{"compound": "tetragonal strontium titanate", "space_group": "#140", "system": "Mn_Ti center, charge 0, spin 3/2, about C1 symmetry, nucleus: O with 1 Mn at 1.88 Å, 1 Ti at 2.04 Å and 3 Sr at 2.65 to 2.78 Å, 1.88 Å from the atom with the most spin", "method": "r2SCAN on HSE06 geometries", "remark": "some of the distortion may be the host's own; its structure isn't quite that of the measured centre; in a test radical the isotropic part was over 25% off the all-electron value", "¹⁷O hyperfine coupling (Axx + Ayy + Azz)/3 [MHz]": -1.83, "¹⁷O dipolar hyperfine coupling T (A∥ = a_iso + 2T) [MHz]": 3.34}